1. gaseous Si(CH2SiMe3)(OMe)2, name: dimethoxo(trimethylsilylmethyl)silicon: ωB97M-V//ωB97X-D3(BJ) (remark: not checked against measurements) adiabatic EA 1.39 eV
2. gaseous GaMe2(nPr), name: dimethyl(propyl)gallium: CCSD(T)//ωB97X-D3(BJ) (remark: not checked against measurements; the ion is at best metastable) adiabatic EA -0.06 eV, E(neutral) − E(anion) at the anion's equilibrium geometry 0.70 eV
3. gaseous HfCp2(OH)2, name: bis(cyclopentadienyl)dihydroxohafnium: r2SCAN-D4//ωB97X-D3(BJ) (remark: not checked against measurements; more diffuse functions might bind the anion more; the ion is at best metastable) adiabatic EA -0.37 eV, E(neutral) − E(anion) at the anion's equilibrium geometry 0.32 eV
4. gaseous Si(nBu)Cl3, name: butyltrichlorosilane: ωB97M-V//ωB97X-D3(BJ) adiabatic EA 0.26 eV
5. gaseous MnI2, name: manganese diiodide: B2GP-PLYP-D3(BJ)//ωB97X-D3(BJ) (remark: not checked against measurements; spin-contaminated) adiabatic EA 1.45 eV
6. gaseous GaCl(NMe3), name: chloro(trimethylamine)gallium: ωB97M-V//ωB97X-D3(BJ) (remark: not checked against measurements; more diffuse functions might bind the anion more; the ion is at best metastable; a dipole-bound anion wouldn't show in this basis) adiabatic EA -0.13 eV
7. gaseous OF, name: oxygen monofluoride: PBE0-D3(BJ)//ωB97X-D3(BJ) (remark: this method's mean absolute error is over its lab check's limit) adiabatic EA 1.99 eV
8. gaseous AlMe2(O2CH), name: (formato)dimethylaluminium: CCSD(T)//ωB97X-D3(BJ) (remark: not checked against measurements; the ion is at best metastable) adiabatic EA -0.13 eV, E(neutral) − E(anion) at the anion's equilibrium geometry 1.31 eV
9. gaseous CrS2, name: chromium disulfide: B2GP-PLYP-D3(BJ)//ωB97X-D3(BJ) (remark: not checked against measurements; the double hybrid and the other functionals disagree; an electronic state is unsure) adiabatic EA 4.05 eV
10. gaseous Nb(O)Me, name: methyloxoniobium: r2SCAN-D4//ωB97X-D3(BJ) (remark: not checked against measurements; a ground state's spin is unsure) adiabatic EA 0.96 eV, E(neutral) − E(anion) at the anion's equilibrium geometry 1.12 eV
11. gaseous HfCl(NH3), name: amminechlorohafnium: B2GP-PLYP-D3(BJ)//ωB97X-D3(BJ) (remark: not checked against measurements; a ground state's spin is unsure; more diffuse functions might bind the anion more) adiabatic EA 0.19 eV, E(neutral) − E(anion) at the anion's equilibrium geometry 0.19 eV
12. gaseous GaH3(SMe2), name: (dimethyl sulfide)trihydridogallium: PBE0-D3(BJ)//ωB97X-D3(BJ) (remark: not checked against measurements; the ion is at best metastable; a dipole-bound anion wouldn't show in this basis) adiabatic electron affinity EA_ad (anion fragments into a weakly bound complex) -0.15 eV
13. gaseous BF2(NCMe), name: (acetonitrile)difluoroboron: ωB97M-V//ωB97X-D3(BJ) (remark: not checked against measurements) adiabatic EA 1.10 eV
14. gaseous TeOCl2, name: dichlorooxotellurium: r2SCAN-D4//ωB97X-D3(BJ) (remark: this method's mean absolute error is over its lab check's limit) adiabatic EA 2.79 eV
15. gaseous HfMe4, name: tetramethylhafnium: PBE0-D3(BJ)//ωB97X-D3(BJ) (remark: not checked against measurements; the ion is at best metastable) adiabatic EA -0.30 eV, E(neutral) − E(anion) at the anion's equilibrium geometry 0.59 eV
16. gaseous AsMe(NCO), name: (isocyanato)(methyl)arsenic: ωB97M-V//ωB97X-D3(BJ) (remark: not checked against measurements) adiabatic EA 1.34 eV
17. gaseous GeCl(thf), name: chloro(tetrahydrofuran)germanium: ωB97M-V//ωB97X-D3(BJ) (remark: not checked against measurements) adiabatic electron affinity EA_ad (anion fragments into a weakly bound complex) 0.84 eV
18. gaseous AlMe2(OH), name: hydroxodimethylaluminium: B2GP-PLYP-D3(BJ)//ωB97X-D3(BJ) (remark: not checked against measurements; the ion is at best metastable) adiabatic EA -0.17 eV, E(neutral) − E(anion) at the anion's equilibrium geometry 0.56 eV
19. gaseous Cu(NH3), name: amminecopper: r2SCAN-D4//ωB97X-D3(BJ) (remark: not checked against measurements; the ion is at best metastable) adiabatic EA 0.32 eV, E(neutral) − E(anion) at the anion's equilibrium geometry 0.39 eV
20. gaseous SiF3(OPh), name: trifluoro(phenoxy)silane: PBE0-D3(BJ)//ωB97X-D3(BJ) (remark: not checked against measurements; the ion is at best metastable) adiabatic EA -0.17 eV, E(neutral) − E(anion) at the anion's equilibrium geometry 2.41 eV
21. gaseous MoO(Me-amd)2, name: bis(N,N'-dimethylacetamidinato)oxomolybdenum: ωB97M-V//ωB97X-D3(BJ) (remark: not checked against measurements; the ion is at best metastable; a dipole-bound anion wouldn't show in this basis) adiabatic EA -0.66 eV
22. gaseous TaF4(NCMe), name: (acetonitrile)tetrafluorotantalum: ωB97M-V//ωB97X-D3(BJ) (remark: not checked against measurements) adiabatic EA 1.84 eV
23. gaseous ZnEtF, name: ethylfluorozinc: PBE0-D3(BJ)//ωB97X-D3(BJ) (remark: not checked against measurements; the ion is at best metastable; a dipole-bound anion wouldn't show in this basis) adiabatic EA 0.03 eV
24. gaseous Al(allyl)Me2, name: (allyl)dimethylaluminium: r2SCAN-D4//ωB97X-D3(BJ) (remark: not checked against measurements; the ion is at best metastable) adiabatic EA 0.09 eV, E(neutral) − E(anion) at the anion's equilibrium geometry 0.92 eV
25. gaseous AsH(SMe), name: hydrido(methanethiolato)arsenic: ωB97M-V//ωB97X-D3(BJ) (remark: not checked against measurements) adiabatic EA 1.34 eV
26. gaseous AlMe(OPh), name: methyl(phenoxo)aluminium: ωB97M-V//ωB97X-D3(BJ) (remark: not checked against measurements) adiabatic EA 1.52 eV
27. gaseous CoH(CO), name: carbonylhydridocobalt: r2SCAN-D4//ωB97X-D3(BJ) (remark: not checked against measurements; the double hybrid and the other functionals disagree) adiabatic EA 1.37 eV, E(neutral) − E(anion) at the anion's equilibrium geometry 1.48 eV
28. gaseous GeH2(OH)2, name: dihydroxygermane: PBE0-D3(BJ)//ωB97X-D3(BJ) (remark: not checked against measurements; the ion is at best metastable) adiabatic EA -0.52 eV, E(neutral) − E(anion) at the anion's equilibrium geometry 1.08 eV
29. gaseous SiPhF3, name: trifluoro(phenyl)silane: PBE0-D3(BJ)//ωB97X-D3(BJ) (remark: not checked against measurements; the ion is at best metastable; a dipole-bound anion wouldn't show in this basis) adiabatic EA 0.06 eV
30. gaseous CoCp(CO), name: carbonyl(cyclopentadienyl)cobalt: ωB97M-V//ωB97X-D3(BJ) (remark: not checked against measurements; spin-contaminated) adiabatic EA 0.83 eV, E(neutral) − E(anion) at the anion's equilibrium geometry 1.35 eV
31. gaseous SiF3(OH), name: trifluoro(hydroxy)silane: r2SCAN-D4//ωB97X-D3(BJ) (remark: not checked against measurements; the ion is at best metastable) adiabatic EA -0.49 eV, E(neutral) − E(anion) at the anion's equilibrium geometry 2.08 eV
32. gaseous NHMe, name: methylaminyl radical: CCSD(T)//ωB97X-D3(BJ) adiabatic EA 0.44 eV